{"formula": "CoPd3Si8", "sg": "Cmmm", "xc": "DFT-HSE06", "remark": "without LO-TO splitting", "ω_max(Γ) [cm^-1]": 395}
{"formula": "LaNiO4", "sg": "P-1", "case": "-1% uniaxial strain along [001]", "xc": "HISS", "remark": "doubtful", "calculated VBM–CBM gap [eV]": 3.2}
{"formula": "CaTlO6I", "sg": "P312", "xc": "PBEsol+D3", "second-order elastic constant C33 [GPa]": 84.28, "second-order elastic constant C44 [GPa]": 35.80, "polycrystalline Poisson's ratio ν (Hill average)": 0.315, "longitudinal sound velocity v_l (polycrystalline) [km s⁻¹]": 4.700, "transverse wave speed c_T in a polycrystalline solid [km s⁻¹]": 2.441, "Debye temperature derived from elastic moduli [K]": 335.4}
{"formula": "Mo₂LaCsO₈", "sg": "P3̄m1", "xc": "DFT-PBEsol", "minimum optical phonon frequency ω_min at the Γ point (imaginary modes negative) [cm^-1]": 26.25, "mean high-frequency relative permittivity": 2.950, "n_avg (long-wavelength limit, mean over directions)": 1.718, "optical anisotropy Δn (n_e − n_o)": -0.069}
{"formula": "CdZnMg₂Li₄As₄", "sg": "I4̄2m", "xc": "DFT-HSE06", "ΔE_f [eV per atom]": -0.7}
{"formula": "GaAgPdHf", "sg": "F4̄3m", "xc": "LAK", "ΔE_f [eV per atom]": -0.3}
{"formula": "Zr₂NbC", "sg": "Cmcm", "case": "biaxially strained by +2% in the (010) plane", "xc": "DFT-HSE06", "minimum optical phonon frequency ω_min at the Γ point (imaginary modes negative) [cm^-1]": -89.58}
{"formula": "RbAlTe2", "sg": "I4/mcm", "xc": "DFT-PBEsol", "harmonic average of the effective mass of holes over crystal directions [m0]": 0.656}